Calculated properties

Compound  System  Theory  Remark  Initial-state O 1s binding-energy shift (relative to its element's mean in the defect-free film) [eV]  Initial-state O 1s binding-energy shift (relative to the same atom without the defect) [eV]
amorphous InGaZnO4 (cooled at 270 K/ps)  O atom (bonded to 2 In and 1 Ga; 3.18 Å from the defect) at an O vacancy holding two H (charge 0; as two H on metals; the missing O was bonded to 3 Zn; nearest metals Zn at 1.6 Å, Zn at 2.1 Å, Zn at 2.3 Å, Zn at 3.1 Å and In at 3.7 Å)  r2SCAN  not checked against measurements; a learned potential made the glass; with the core hole its sign may differ  -0.12  0.01